DFT results

monoclinic niobia [C2/c, monoclinic], (101) face by r2SCAN (remark: on (101), O next to Nb, H to O) => activation barrier E$_a$ for H$_2$O(ads) dissociation with the exchange-correlation functional employed 0.32 eV, H$_2$O dissociation TS energy (functional used in this trial) -0.69 eV